{"formula": "AsP₅", "case": "2D sheet", "xc": "LAK", "theoretical widest gap near the Fermi level [eV]": 1.401, "theoretical gap between filled and empty levels [eV]": 1.401}
{"formula": "tetragonal ordered Sn₀.₀₆₂₅Si₀.₄₃₇₅Ge₀.₅", "sg": "P4̄m2, No. 115", "case": "lead incorporated on the silicon sublattice (Pb_Si) (site 3 of 4), site fraction 1/14", "xc": "HSEsol+SOC", "theoretical widest gap near the Fermi level [eV]": 0.470, "theoretical gap between filled and empty levels [eV]": 0.470}
{"formula": "trigonal CoSrO₆At", "sg": "P312, No. 149", "xc": "r2SCAN", "theoretical widest gap near the Fermi level [eV]": 0.935, "theoretical gap between filled and empty levels [eV]": 0.935}
{"formula": "trigonal Cu₂PtC₆N₈H₆", "sg": "P3̄m1, No. 164", "case": "silver incorporated on the copper sublattice (Ag_Cu), site fraction 1/6", "xc": "r2SCAN+rVV10", "theoretical widest gap near the Fermi level [eV]": 2.424, "theoretical gap between filled and empty levels [eV]": 2.424}